DFT results

At the PBEsol level, the potassium scandium bismuth telluride KSc3Bi2Te2 in R-3m, #166 shows an E_form of -0.99 eV atom⁻¹.
At the r2SCAN+rVV10 level, intermetallic K3Pt2Tl3 in P-62m, #189 shows an E_form of -0.13 eV atom⁻¹.
According to r²SCAN, PdSbTe in P2_13, #198 has an E_form of -0.37 eV atom⁻¹.
According to r²SCAN, the rubidium cadmium oxide Rb6CdO4 in P6_3mc, #186 has an E_form of -1.18 eV atom⁻¹.
According to HSE06, the sodium scandium sulfide NaScS2 in R-3m, #166 has an E_form of -1.95 eV atom⁻¹.
According to r²SCAN, the calcium nitride Ca3N in C2/m, #12 has an E_form of -0.66 eV atom⁻¹.
At the r²SCAN level, sodium tetrahydrogallate (NaGaH4) in I4_1/a, #88 shows an E_form of -0.15 eV atom⁻¹.
At the r²SCAN level, intermetallic ScGa3Al2 in P4/mmm, #123 shows an E_form of -0.27 eV atom⁻¹.
According to r²SCAN, the titanium tin antimonide Ti2SnSb3 in Fmm2, #42 has an E_form of -0.36 eV atom⁻¹.
According to r2SCAN+rVV10, Sb2O2(CO3) in Cc has an E_form of -1.38 eV atom⁻¹.
At the r²SCAN level, Na3Sm2Tl4 in I4/mmm shows an E_form of -0.28 eV atom⁻¹.
At the r²SCAN level, BaNi2Sb2 in I4/mmm shows an E_form of -0.58 eV atom⁻¹.
At the r2SCAN+rVV10 level, potassium trichlorocuprate(I) (K2CuCl3) in Pnma, #62 shows an E_form of -1.74 eV atom⁻¹.
According to r²SCAN, LaPdSi2P in I4mm, #107 has an E_form of -0.74 eV atom⁻¹.
According to HSE06, LaPS in Pnma, #62 has an E_form of -1.79 eV atom⁻¹.
At the rev-vdW-DF2 level, ThSbTe2 in Amm2 shows an E_form of -0.84 eV atom⁻¹.
According to r²SCAN, the manganese cobalt arsenide MnCoAs2 in P-3m1, #164 has an E_form of -0.34 eV atom⁻¹.
According to r2SCAN+rVV10, the lithium tin iodide Li2SnI6 in P-31m, #162 has an E_form of -0.82 eV atom⁻¹.
At the r²SCAN level, B2 ScCu in Pm-3m, #221 shows an E_form of -0.27 eV atom⁻¹.
According to r2SCAN+rVV10, phosphoryl bromide (POBr3) in R3m, #160 has an E_form of -0.81 eV atom⁻¹. Experimentally, POBr3 (Pnma) has a formation enthalpy of -458.6 kJ/mol (298.15 K).
According to PBE, intermetallic CaY2Sn2 in P4/mbm, #127 has an E_form of -0.67 eV atom⁻¹.
According to r2SCAN+rVV10, platinum diiodide (PtI2) in C2/m, #12 has an E_form of -0.12 eV atom⁻¹. When PtI2 (phase not stated) is measured, the formation enthalpy is -17 kJ/mol (298.15 K).
At the r2SCAN+rVV10 level, the sodium samarium selenide NaSmSe2 in R3m, #160 shows an E_form of -1.93 eV atom⁻¹.
At the r²SCAN level, the strontium iridium silicide SrIr2Si2 in I4/mmm, #139 shows an E_form of -0.96 eV atom⁻¹.